First-principles data

crystal & symmetry & case & theory & remark & result \\
\hline
β-gallia & C2/m, monoclinic & Li_i-Be_Ga, net charge 0, at the Ga lattice position having 4 O atoms 1.84 to 1.87 Å away & r²SCAN & such values missed their lab check & initial-state O 1s binding-energy shift from the perfect crystal (one atom 1.3 Å from the defect's centre) -0.13 eV; initial-state O 1s binding-energy shift from the perfect crystal (one atom 2.1 Å from the defect's centre) -1.02 eV; initial-state O 1s binding-energy shift from the perfect crystal (mean over 2 atoms 2.2 Å from the defect's centre) -0.42 eV; initial-state O 1s binding-energy shift from the perfect crystal (mean over 2 atoms 2.8 Å from the defect's centre) 0.11 eV; initial-state O 1s binding-energy shift from the perfect crystal (one atom 3.5 Å from the defect's centre) -0.05 eV; initial-state O 1s binding-energy shift from the perfect crystal (one atom 3.8 Å from the defect's centre) -0.04 eV \\
atomic H coadsorbed with a pre-existing Ta adlayer (17.9 atoms nm⁻²) on Al-terminated Al3Ta(110) & - & supercell area of 1.4 nm² & rev-vdW-DF2 & - & shortest bond from adsorbate H to surface Ta 1.96 Å \\